First-principles data

We ran PBEsol on r2SCAN geometries on Os impurity in NbN (P-6m2) (element-rich limits at μi = μi(pure element) or where a vacancy formation energy reaches zero, other compounds neglected) (remark: the same calculation in r2SCAN missed its lab check) and found that its activation energy for Nb-vacancy-mediated diffusion at equilibrium under Nb-rich conditions, referenced to the most stable site is 6.02 eV and its equilibrium activation energy for diffusion by the Nb vacancy mechanism, relative to its most stable site (N-rich limit) is 3.35 eV.
We ran r2SCAN on dissolved Pd in NbSi2 (P6222) (rich limits set by the pure elements or spontaneous vacancies, ignoring other compounds) (remark: this method missed its lab check; this route is in doubt) and found that its activation energy for Nb-vacancy-mediated diffusion at equilibrium under Nb-rich conditions, referenced to the most stable site is 10.27 eV and its equilibrium activation energy for diffusion by the Nb vacancy mechanism, relative to its most stable site (Si-rich limit) is 6.86 eV.